Crystal, Symmetry, Functional, Resistivity's change with a tenth of the assumed scattering rate [%], Paramagnet's power factor at 600 K by DMFT [μW/(cm K²)], Paramagnet's electronic thermal conductivity at 600 K by DMFT [W/(m K)]
Co1 Mn6 Os1, "Cmmm, #65", r2SCAN+DMFT at 600 K with a fixed double counting, 5, 0.0, 14.3